First-principles data

germanium dioxide (GeO2), (101)-oriented slab, about 7 Å thick, with sulfur in place of the outermost oxygen
functional: DFT-LDA
ionization energy: 6.40 eV

rock-salt gallium nitride(001), film thickness 12.7 Å
functional: PBEsol+D3
ionization energy: 4.79 eV
measured: GaN (P63mc): ionisation energy 7.5 eV (p-type; sum of electron affinity and band gap)